Relaxed structures from a DFT study of V on Ru's site at the basal ⟨a⟩ edge dislocation in Ru (P63/mmc)

They can include metastable forms and reference structures, such as a clean host or a free molecule. Learned potentials proposed many of the starting structures, and made any amorphous part.

The defect in the dipole's cell (Ru743V), relaxed in PBEsol with the first 500 atoms held:
744
Lattice="41.8698 0 0 0.0729 25.5336 2.3305 0 0 9.3219" pbc="T T T"
Ru 9.901 5.577 0.554
Ru 4.471 1.298 0.74
Ru 15.733 1.311 0.733
Ru 7.262 1.406 0.698
Ru 10.095 1.443 0.69
Ru 12.938 1.419 0.696
Ru 4.173 5.471 0.749
Ru 16.022 5.474 0.738
Ru 7.103 5.578 0.681
Ru 13.245 5.621 0.669
Ru 37.989 0.869 0.803
Ru 21.319 1.009 0.784
Ru 40.768 1.008 0.784
Ru 1.676 1.15 0.764
Ru 18.534 1.159 0.763
Ru 29.698 4.915 0.788
Ru 32.416 4.92 0.789
Ru 26.981 4.971 0.786
Ru 35.134 4.976 0.785
Ru 24.264 5.072 0.781
Ru 37.849 5.077 0.781
Ru 21.541 5.201 0.775
Ru 40.57 5.202 0.775
Ru 1.43 5.335 0.768
Ru 18.815 5.339 0.767
Ru 8.628 3.496 1.405
Ru 11.547 3.532 1.365
Ru 0.19 3.17 1.537
Ru 20.036 3.173 1.536
Ru 2.963 3.311 1.514
Ru 17.249 3.324 1.504
Ru 5.788 3.47 1.456
Ru 14.428 3.473 1.461
Ru 31.063 7.032 1.546
Ru 25.691 7.139 1.548
Ru 28.376 7.061 1.546
Ru 33.751 7.065 1.547
Ru 36.436 7.144 1.549
Ru 38.963 11.541 1.546
Ru 28.304 2.821 1.577
Ru 33.801 2.825 1.576
Ru 25.554 2.906 1.566
Ru 36.548 2.911 1.566
Ru 22.799 3.031 1.552
Ru 39.3 3.033 1.553
Ru 23.013 7.254 1.551
Ru 39.115 7.257 1.551
Ru 20.35 7.39 1.56
Ru 41.782 7.389 1.557
Ru 2.553 7.53 1.575
Ru 17.712 7.539 1.58
Ru 5.15 7.698 1.622
Ru 15.136 7.723 1.636
Ru 20.576 11.691 1.563
Ru 41.578 11.687 1.561
Ru 2.316 11.837 1.58
Ru 17.971 11.848 1.583
Ru 4.92 11.984 1.602
Ru 15.368 11.998 1.605
Ru 7.533 12.089 1.621
Ru 10.146 12.115 1.636
Ru 12.755 12.094 1.623
Ru 41.43 16 1.55
Ru 2.19 16.139 1.56
Ru 18.112 16.15 1.561
Ru 4.835 16.262 1.568
Ru 7.493 16.35 1.574
Ru 15.468 16.273 1.569
Ru 10.153 16.38 1.577
Ru 12.812 16.356 1.575
Ru 7.663 7.888 1.708
Ru 12.62 7.874 1.74
Ru 10.159 7.818 1.769
Ru 11.422 5.6 2.842
Ru 8.68 5.588 2.918
Ru 8.665 1.425 3.028
Ru 11.523 1.447 3.008
Ru 14.332 1.374 3.049
Ru 5.598 5.536 3.048
Ru 36.601 0.806 3.144
Ru 22.711 0.936 3.125
Ru 39.378 0.937 3.123
Ru 0.287 1.079 3.105
Ru 19.927 1.083 3.104
Ru 3.072 1.224 3.084
Ru 17.135 1.235 3.081
Ru 5.876 1.366 3.051
Ru 28.34 4.937 3.118
Ru 31.057 4.91 3.119
Ru 33.775 4.941 3.117
Ru 25.622 5.018 3.114
Ru 36.492 5.023 3.114
Ru 22.904 5.135 3.109
Ru 39.209 5.138 3.109
Ru 0.062 5.268 3.103
Ru 20.179 5.269 3.102
Ru 2.804 5.402 3.094
Ru 17.424 5.408 3.087
Ru 14.637 5.551 3.055
Ru 36.386 9.271 3.089
Ru 23.11 9.389 3.096
Ru 39.031 9.393 3.096
Ru 20.483 9.535 3.108
Ru 41.662 9.532 3.106
Ru 2.405 9.682 3.123
Ru 17.877 9.694 3.126
Ru 41.514 13.845 3.095
Ru 2.259 13.991 3.11
Ru 18.035 14.002 3.112
Ru 4.883 14.128 3.126
Ru 15.413 14.139 3.127
Ru 7.516 14.218 3.138
Ru 12.781 14.225 3.141
Ru 10.149 14.255 3.145
Ru 41.309 18.143 3.099
Ru 2.106 18.274 3.105
Ru 18.208 18.285 3.106
Ru 4.784 18.389 3.108
Ru 15.529 18.399 3.109
Ru 7.47 18.469 3.11
Ru 10.157 18.503 3.111
Ru 12.845 18.476 3.11
Ru 41.029 22.362 3.119
Ru 1.918 22.499 3.104
Ru 18.419 22.509 3.104
Ru 4.67 22.621 3.091
Ru 15.664 22.633 3.09
Ru 7.418 22.709 3.08
Ru 10.166 22.745 3.076
Ru 12.916 22.717 3.08
Ru 4.992 9.849 3.151
Ru 15.295 9.866 3.158
Ru 7.577 9.971 3.202
Ru 10.145 9.992 3.228
Ru 12.716 9.982 3.209
Ru 10.095 3.496 3.707
Ru 12.965 3.523 3.729
Ru 4.374 3.387 3.818
Ru 15.847 3.402 3.819
Ru 7.219 3.535 3.766
Ru 6.004 24.78 3.836
Ru 14.339 24.794 3.835
Ru 8.776 24.852 3.818
Ru 11.563 24.857 3.816
Ru 32.426 2.8 3.909
Ru 26.929 2.857 3.902
Ru 35.174 2.863 3.902
Ru 24.178 2.965 3.89
Ru 37.924 2.969 3.89
Ru 21.42 3.101 3.875
Ru 40.679 3.101 3.876
Ru 1.574 3.241 3.858
Ru 18.645 3.248 3.851
Ru 29.719 7.038 3.877
Ru 32.407 7.041 3.877
Ru 27.032 7.095 3.877
Ru 35.094 7.098 3.878
Ru 24.351 7.192 3.88
Ru 37.776 7.198 3.88
Ru 21.679 7.32 3.885
Ru 40.451 7.322 3.884
Ru 1.236 7.458 3.894
Ru 19.028 7.463 3.896
Ru 3.858 7.61 3.922
Ru 16.419 7.627 3.931
Ru 40.271 11.614 3.884
Ru 1.012 11.762 3.901
Ru 19.273 11.769 3.903
Ru 3.618 11.914 3.922
Ru 16.671 11.926 3.925
Ru 6.225 12.043 3.942
Ru 14.065 12.057 3.946
Ru 0.873 16.07 3.886
Ru 3.511 16.205 3.895
Ru 16.792 16.215 3.895
Ru 6.163 16.311 3.901
Ru 14.141 16.321 3.902
Ru 8.823 16.374 3.906
Ru 11.482 16.376 3.906
Ru 0.649 20.329 3.881
Ru 3.369 20.455 3.876
Ru 16.955 20.466 3.876
Ru 6.086 20.557 3.871
Ru 8.803 20.618 3.868
Ru 11.521 20.618 3.868
Ru 14.239 20.567 3.871
Ru 39.541 24.381 3.892
Ru 0.451 24.524 3.873
Ru 19.899 24.53 3.872
Ru 3.228 24.663 3.855
Ru 17.116 24.674 3.852
Ru 6.408 7.809 3.983
Ru 13.884 7.835 4.021
Ru 8.841 12.116 3.961
Ru 11.449 12.112 3.962
Ru 8.9 7.882 4.086
Ru 11.399 7.853 4.086
Ru 10.269 5.571 5.209
Ru 13.051 5.58 5.301
Ru 21.319 1.009 5.445
Ru 40.768 1.008 5.445
Ru 1.677 1.151 5.426
Ru 18.533 1.158 5.423
Ru 4.471 1.296 5.399
Ru 15.732 1.314 5.398
Ru 7.263 1.408 5.362
Ru 10.099 1.441 5.35
Ru 12.938 1.415 5.354
Ru 29.699 4.918 5.45
Ru 32.417 4.917 5.449
Ru 26.981 4.971 5.446
Ru 35.133 4.976 5.447
Ru 24.264 5.072 5.442
Ru 37.85 5.078 5.442
Ru 21.542 5.2 5.436
Ru 40.57 5.203 5.437
Ru 1.424 5.335 5.429
Ru 18.805 5.34 5.428
Ru 4.2 5.466 5.408
Ru 16.055 5.485 5.403
Ru 6.974 5.611 5.356
Ru 37.711 9.328 5.423
Ru 21.794 9.461 5.431
Ru 40.349 9.462 5.431
Ru 1.101 9.605 5.444
Ru 19.177 9.613 5.447
Ru 40.21 13.77 5.416
Ru 0.951 13.918 5.433
Ru 19.341 13.926 5.434
Ru 3.57 14.062 5.449
Ru 0.77 18.21 5.434
Ru 3.444 18.335 5.437
Ru 16.87 18.346 5.438
Ru 6.126 18.435 5.439
Ru 14.188 18.442 5.44
Ru 8.813 18.493 5.441
Ru 11.502 18.498 5.441
Ru 0.54 22.431 5.442
Ru 19.799 22.439 5.442
Ru 3.295 22.563 5.428
Ru 17.041 22.574 5.428
Ru 6.044 22.671 5.416
Ru 8.793 22.734 5.408
Ru 11.54 22.739 5.406
Ru 14.29 22.681 5.415
Ru 37.99 0.869 5.463
Ru 3.703 9.761 5.466
Ru 16.585 9.782 5.469
Ru 6.28 9.925 5.505
Ru 14.003 9.938 5.516
Ru 16.725 14.076 5.45
Ru 6.198 14.183 5.463
Ru 8.833 14.246 5.474
Ru 14.098 14.19 5.466
Ru 11.465 14.251 5.474
Ru 39.644 22.291 5.46
Ru 8.864 9.995 5.552
Ru 11.425 9.997 5.553
Ru 8.654 3.524 6.037
Ru 5.778 3.46 6.131
Ru 11.563 3.492 6.06
Ru 14.411 3.491 6.104
Ru 10.173 24.868 6.145
Ru 28.303 2.821 6.237
Ru 33.8 2.825 6.238
Ru 25.555 2.905 6.227
Ru 36.549 2.911 6.227
Ru 22.8 3.03 6.213
Ru 39.301 3.033 6.214
Ru 0.189 3.17 6.199
Ru 20.034 3.174 6.195
Ru 2.968 3.313 6.171
Ru 17.253 3.323 6.17
Ru 31.063 7.032 6.207
Ru 25.691 7.139 6.209
Ru 28.375 7.061 6.207
Ru 33.75 7.065 6.208
Ru 36.436 7.144 6.209
Ru 23.013 7.254 6.212
Ru 39.115 7.258 6.212
Ru 20.35 7.39 6.219
Ru 41.782 7.389 6.219
Ru 2.556 7.528 6.234
Ru 17.717 7.541 6.242
Ru 38.963 11.541 6.207
Ru 20.576 11.691 6.224
Ru 41.578 11.687 6.222
Ru 2.316 11.837 6.241
Ru 17.971 11.849 6.244
Ru 41.43 15.999 6.211
Ru 2.19 16.139 6.221
Ru 18.112 16.15 6.222
Ru 4.835 16.262 6.229
Ru 7.493 16.349 6.235
Ru 15.468 16.273 6.23
Ru 10.152 16.38 6.238
Ru 12.812 16.356 6.235
Ru 41.158 20.264 6.215
Ru 2.01 20.394 6.209
Ru 18.316 20.404 6.209
Ru 4.727 20.509 6.204
Ru 15.597 20.52 6.204
Ru 7.445 20.594 6.2
Ru 10.162 20.626 6.198
Ru 12.879 20.6 6.2
Ru 21.291 24.456 6.213
Ru 40.931 24.453 6.213
Ru 1.84 24.595 6.194
Ru 18.507 24.604 6.193
Ru 4.617 24.726 6.174
Ru 15.727 24.736 6.174
Ru 7.388 24.823 6.159
Ru 12.949 24.831 6.153
Ru 5.148 7.696 6.282
Ru 15.139 7.734 6.302
Ru 4.92 11.984 6.263
Ru 15.369 11.998 6.266
Ru 7.533 12.088 6.28
Ru 10.145 12.115 6.297
Ru 12.755 12.094 6.286
Ru 10.139 7.82 6.431
Ru 7.669 7.877 6.381
Ru 12.633 7.89 6.387
Ru 8.727 5.606 7.514
Ru 11.46 5.591 7.553
Ru 3.073 1.223 7.745
Ru 17.135 1.237 7.741
Ru 5.872 1.363 7.715
Ru 8.673 1.441 7.674
Ru 11.529 1.432 7.689
Ru 14.325 1.382 7.705
Ru 5.578 5.539 7.727
Ru 14.614 5.551 7.693
Ru 7.418 22.709 7.742
Ru 10.167 22.744 7.737
Ru 12.915 22.716 7.74
Ru 36.601 0.808 7.803
Ru 22.712 0.935 7.785
Ru 39.378 0.937 7.785
Ru 0.286 1.079 7.766
Ru 19.926 1.083 7.765
Ru 28.34 4.937 7.779
Ru 31.057 4.91 7.78
Ru 33.775 4.941 7.779
Ru 25.622 5.018 7.775
Ru 36.492 5.023 7.775
Ru 22.904 5.135 7.77
Ru 39.209 5.138 7.77
Ru 0.06 5.268 7.764
Ru 20.178 5.269 7.763
Ru 2.807 5.401 7.752
Ru 17.427 5.41 7.752
Ru 36.386 9.271 7.75
Ru 23.109 9.389 7.757
Ru 39.031 9.393 7.757
Ru 20.483 9.535 7.768
Ru 41.662 9.532 7.768
Ru 2.405 9.682 7.783
Ru 17.878 9.694 7.788
Ru 4.992 9.846 7.812
Ru 15.296 9.871 7.82
Ru 41.515 13.844 7.756
Ru 2.259 13.991 7.771
Ru 18.035 14.002 7.772
Ru 4.883 14.127 7.786
Ru 15.413 14.14 7.789
Ru 7.516 14.219 7.8
Ru 12.781 14.225 7.801
Ru 10.149 14.255 7.806
Ru 41.309 18.143 7.761
Ru 2.105 18.275 7.767
Ru 18.207 18.285 7.767
Ru 4.785 18.389 7.769
Ru 15.53 18.399 7.77
Ru 7.469 18.47 7.771
Ru 10.158 18.503 7.772
Ru 12.845 18.476 7.771
Ru 41.028 22.362 7.781
Ru 1.919 22.499 7.765
Ru 18.419 22.508 7.765
Ru 4.671 22.622 7.751
Ru 15.664 22.633 7.752
Ru 7.572 9.978 7.861
Ru 10.147 9.992 7.889
Ru 12.711 9.979 7.872
Ru 7.233 3.523 8.403
Ru 10.09 3.501 8.373
Ru 12.978 3.547 8.415
Ru 21.419 3.101 8.536
Ru 40.678 3.101 8.538
Ru 1.576 3.241 8.517
Ru 18.647 3.249 8.515
Ru 4.365 3.387 8.488
Ru 15.836 3.402 8.469
Ru 29.719 7.039 8.538
Ru 32.407 7.04 8.538
Ru 27.032 7.094 8.539
Ru 35.094 7.1 8.539
Ru 24.351 7.193 8.541
Ru 37.776 7.197 8.541
Ru 21.679 7.32 8.545
Ru 40.451 7.322 8.545
Ru 40.271 11.614 8.545
Ru 0.873 16.071 8.547
Ru 0.649 20.33 8.542
Ru 3.37 20.455 8.537
Ru 16.956 20.466 8.537
Ru 6.086 20.557 8.532
Ru 8.803 20.615 8.529
Ru 11.521 20.622 8.529
Ru 14.238 20.566 8.532
Ru 0.45 24.524 8.534
Ru 19.899 24.531 8.533
Ru 3.229 24.663 8.515
Ru 17.116 24.675 8.513
Ru 6.003 24.781 8.498
Ru 8.778 24.85 8.479
Ru 14.338 24.793 8.495
Ru 11.565 24.858 8.479
Ru 32.425 2.8 8.572
Ru 26.929 2.857 8.563
Ru 35.175 2.863 8.563
Ru 24.178 2.964 8.551
Ru 37.923 2.969 8.551
Ru 1.237 7.458 8.554
Ru 19.03 7.463 8.559
Ru 3.858 7.607 8.583
Ru 16.42 7.631 8.595
Ru 1.012 11.762 8.562
Ru 19.273 11.769 8.564
Ru 3.618 11.912 8.583
Ru 16.671 11.928 8.587
Ru 6.224 12.047 8.604
Ru 8.841 12.112 8.62
Ru 11.449 12.118 8.625
Ru 14.064 12.053 8.607
Ru 3.511 16.204 8.556
Ru 16.792 16.216 8.557
Ru 6.163 16.312 8.562
Ru 14.141 16.32 8.564
Ru 8.823 16.373 8.567
Ru 11.483 16.377 8.567
Ru 39.541 24.382 8.554
Ru 6.411 7.811 8.66
Ru 13.888 7.837 8.66
Ru 8.905 7.877 8.739
Ru 11.405 7.865 8.753
Ru 37.71 9.328 10.084
Ru 21.794 9.461 10.093
Ru 40.349 9.461 10.092
Ru 1.102 9.605 10.105
Ru 19.177 9.613 10.107
Ru 3.701 9.763 10.126
Ru 16.581 9.779 10.133
Ru 40.21 13.77 10.077
Ru 0.951 13.918 10.094
Ru 19.341 13.926 10.095
Ru 3.57 14.063 10.11
Ru 16.725 14.075 10.112
Ru 6.198 14.181 10.124
Ru 8.833 14.248 10.134
Ru 11.465 14.249 10.136
Ru 14.098 14.192 10.126
Ru 0.77 18.21 10.094
Ru 3.444 18.335 10.098
Ru 16.87 18.346 10.099
Ru 6.126 18.434 10.101
Ru 14.188 18.444 10.101
Ru 8.813 18.495 10.102
Ru 11.502 18.497 10.102
Ru 39.642 22.291 10.123
Ru 0.54 22.431 10.102
Ru 19.8 22.439 10.104
Ru 3.295 22.563 10.089
Ru 17.041 22.575 10.089
Ru 6.044 22.671 10.077
Ru 8.793 22.735 10.068
Ru 11.541 22.739 10.069
Ru 14.289 22.68 10.076
Ru 6.283 9.923 10.167
Ru 14.004 9.938 10.177
Ru 8.863 10.001 10.21
Ru 11.424 9.991 10.218
Ru 4.617 24.724 10.837
Ru 15.725 24.739 10.833
Ru 7.392 24.823 10.816
Ru 12.953 24.833 10.817
Ru 10.167 24.869 10.807
Ru 41.159 20.264 10.876
Ru 2.01 20.394 10.87
Ru 18.316 20.404 10.87
Ru 4.728 20.509 10.865
Ru 15.597 20.52 10.865
Ru 7.445 20.593 10.861
Ru 10.162 20.626 10.859
Ru 12.88 20.6 10.861
Ru 21.292 24.456 10.874
Ru 40.932 24.453 10.874
Ru 1.84 24.595 10.855
Ru 18.506 24.604 10.854
Ru 26.881 0.743 0.821
Ru 29.654 0.675 0.835
Ru 32.439 0.681 0.837
Ru 35.214 0.752 0.818
Ru 24.103 0.864 0.803
Ru 31.064 15.52 1.441
Ru 28.439 11.305 1.519
Ru 31.072 11.273 1.515
Ru 33.708 11.312 1.521
Ru 25.807 11.396 1.532
Ru 36.339 11.406 1.533
Ru 23.186 11.538 1.547
Ru 28.518 15.539 1.46
Ru 33.644 15.555 1.464
Ru 25.934 15.671 1.504
Ru 36.223 15.692 1.508
Ru 23.35 15.848 1.535
Ru 38.813 15.852 1.535
Ru 31.051 2.79 1.58
Ru 20.741 16.005 1.551
Ru 31.068 17.69 2.889
Ru 33.544 17.65 2.95
Ru 28.466 13.429 3.042
Ru 31.076 13.404 3.031
Ru 33.688 13.444 3.041
Ru 28.592 17.62 2.963
Ru 26.089 17.81 3.031
Ru 36.066 17.84 3.04
Ru 25.492 0.802 3.142
Ru 28.409 9.177 3.084
Ru 31.068 9.151 3.082
Ru 33.729 9.184 3.084
Ru 25.752 9.265 3.089
Ru 25.853 13.54 3.055
Ru 36.3 13.551 3.055
Ru 23.252 13.692 3.076
Ru 38.904 13.696 3.078
Ru 20.646 13.849 3.096
Ru 23.507 17.998 3.082
Ru 38.661 18.004 3.085
Ru 20.874 18.149 3.1
Ru 23.964 22.218 3.145
Ru 38.252 22.219 3.146
Ru 21.184 22.365 3.122
Ru 28.271 0.703 3.161
Ru 31.045 0.664 3.169
Ru 33.83 0.71 3.156
Ru 26.801 22.047 3.205
Ru 29.649 22.031 3.243
Ru 35.445 22.076 3.182
Ru 32.56 21.998 3.275
Ru 29.757 11.287 3.847
Ru 32.39 11.285 3.848
Ru 29.799 15.535 3.773
Ru 32.356 15.532 3.776
Ru 27.218 15.594 3.813
Ru 34.938 15.608 3.818
Ru 29.679 2.797 3.911
Ru 27.121 11.346 3.857
Ru 35.024 11.35 3.857
Ru 24.495 11.464 3.87
Ru 37.652 11.472 3.87
Ru 21.88 11.614 3.885
Ru 24.64 15.759 3.855
Ru 37.516 15.773 3.855
Ru 22.047 15.927 3.875
Ru 40.118 15.927 3.874
Ru 19.428 16.079 3.887
Ru 25.161 20.056 3.912
Ru 37.022 20.067 3.909
Ru 22.413 20.2 3.89
Ru 39.796 20.196 3.889
Ru 19.678 20.338 3.882
Ru 25.486 24.225 3.917
Ru 36.748 24.238 3.918
Ru 22.684 24.381 3.894
Ru 28.137 19.948 3.99
Ru 34.25 19.923 3.952
Ru 28.284 24.115 3.96
Ru 31.115 24.087 3.962
Ru 33.953 24.121 3.95
Ru 30.94 19.952 4.094
Ru 32.314 17.651 5.23
Ru 27.347 17.704 5.296
Ru 29.823 17.67 5.252
Ru 34.805 17.728 5.338
Ru 27.079 9.216 5.417
Ru 29.738 9.16 5.412
Ru 32.398 9.16 5.413
Ru 35.058 9.222 5.417
Ru 24.429 9.324 5.423
Ru 29.771 13.422 5.364
Ru 32.381 13.417 5.364
Ru 27.156 13.479 5.38
Ru 34.996 13.491 5.38
Ru 24.552 13.614 5.398
Ru 37.603 13.62 5.398
Ru 21.95 13.771 5.417
Ru 24.808 17.915 5.393
Ru 37.358 17.924 5.398
Ru 22.196 18.077 5.424
Ru 39.983 18.074 5.424
Ru 19.543 18.218 5.434
Ru 26.881 0.743 5.479
Ru 29.656 0.676 5.498
Ru 32.442 0.681 5.496
Ru 35.215 0.754 5.48
Ru 24.102 0.865 5.464
Ru 34.007 22 5.544
Ru 25.37 22.138 5.495
Ru 36.847 22.146 5.497
Ru 22.572 22.292 5.465
Ru 28.254 22.003 5.58
Ru 31.124 22.031 5.6
Ru 28.505 15.546 6.122
Ru 31.076 15.535 6.103
Ru 33.642 15.563 6.124
Ru 31.053 2.789 6.241
Ru 28.439 11.308 6.18
Ru 31.073 11.278 6.175
Ru 33.707 11.316 6.182
Ru 25.808 11.4 6.193
Ru 36.339 11.406 6.194
Ru 23.187 11.539 6.208
Ru 25.93 15.674 6.17
Ru 36.226 15.687 6.17
Ru 23.348 15.847 6.196
Ru 38.815 15.851 6.196
Ru 20.74 16.005 6.213
Ru 23.795 20.132 6.229
Ru 38.416 20.13 6.224
Ru 21.04 20.27 6.217
Ru 24.083 24.305 6.235
Ru 38.147 24.309 6.234
Ru 26.572 19.983 6.259
Ru 35.624 19.998 6.267
Ru 29.697 24.082 6.305
Ru 32.553 24.107 6.282
Ru 26.889 24.16 6.263
Ru 35.344 24.169 6.264
Ru 32.567 19.948 6.383
Ru 29.818 19.923 6.475
Ru 33.55 17.649 7.618
Ru 28.608 17.659 7.592
Ru 31.056 17.712 7.561
Ru 28.408 9.179 7.745
Ru 31.068 9.153 7.742
Ru 33.728 9.185 7.745
Ru 28.465 13.437 7.704
Ru 31.076 13.413 7.69
Ru 33.688 13.447 7.702
Ru 25.855 13.545 7.719
Ru 36.299 13.552 7.719
Ru 23.253 13.693 7.739
Ru 38.905 13.696 7.738
Ru 26.093 17.824 7.7
Ru 36.065 17.838 7.7
Ru 23.513 18.001 7.742
Ru 38.665 18.001 7.745
Ru 28.266 0.702 7.819
Ru 31.051 0.664 7.83
Ru 33.825 0.71 7.822
Ru 25.493 0.8 7.805
Ru 25.752 9.266 7.75
Ru 20.647 13.849 7.757
Ru 20.873 18.149 7.761
Ru 26.785 22.068 7.847
Ru 23.967 22.217 7.811
Ru 38.257 22.222 7.802
Ru 21.182 22.366 7.782
Ru 29.671 21.996 7.946
Ru 32.598 22.043 7.901
Ru 35.435 22.066 7.856
Ru 32.352 15.531 8.442
Ru 29.756 11.286 8.507
Ru 32.388 11.293 8.507
Ru 27.123 11.352 8.516
Ru 35.024 11.354 8.518
Ru 24.496 11.466 8.531
Ru 37.652 11.471 8.531
Ru 21.881 11.614 8.546
Ru 29.797 15.549 8.458
Ru 27.225 15.61 8.48
Ru 34.934 15.616 8.482
Ru 24.645 15.766 8.516
Ru 37.516 15.771 8.516
Ru 22.048 15.927 8.535
Ru 40.118 15.927 8.535
Ru 19.429 16.079 8.548
Ru 39.79 20.196 8.55
Ru 19.678 20.337 8.543
Ru 29.678 2.796 8.569
Ru 27.961 19.914 8.631
Ru 34.124 19.959 8.627
Ru 25.193 20.066 8.576
Ru 37.048 20.063 8.567
Ru 22.405 20.201 8.551
Ru 28.282 24.116 8.616
Ru 31.123 24.087 8.624
Ru 33.958 24.128 8.617
Ru 25.484 24.231 8.581
Ru 36.748 24.237 8.576
Ru 22.684 24.38 8.554
Ru 31.344 19.958 8.742
Ru 32.255 17.642 9.906
V 29.823 17.767 9.856
Ru 29.771 13.42 10.023
Ru 32.381 13.415 10.024
Ru 27.156 13.477 10.038
Ru 34.997 13.487 10.039
Ru 27.397 17.714 9.996
Ru 34.786 17.739 9.986
Ru 24.819 17.917 10.046
Ru 27.079 9.217 10.076
Ru 29.738 9.165 10.072
Ru 32.399 9.161 10.072
Ru 35.058 9.221 10.078
Ru 24.428 9.323 10.083
Ru 24.551 13.612 10.057
Ru 37.602 13.623 10.06
Ru 21.95 13.772 10.078
Ru 37.347 17.928 10.057
Ru 22.204 18.078 10.084
Ru 39.982 18.074 10.087
Ru 19.542 18.218 10.096
Ru 36.857 22.147 10.15
Ru 22.571 22.291 10.124
Ru 28.234 21.986 10.213
Ru 33.989 22.01 10.232
Ru 25.379 22.141 10.165
Ru 31.133 22.021 10.259
Ru 26.588 19.985 10.94
Ru 35.645 19.997 10.912
Ru 23.793 20.129 10.889
Ru 38.413 20.13 10.886
Ru 21.041 20.269 10.877
Ru 29.691 24.097 10.944
Ru 26.894 24.157 10.929
Ru 35.346 24.17 10.922
Ru 24.082 24.304 10.896
Ru 38.146 24.31 10.895
Ru 29.738 19.911 11.049
Ru 32.542 24.088 10.962
Ru 32.531 19.92 11.106
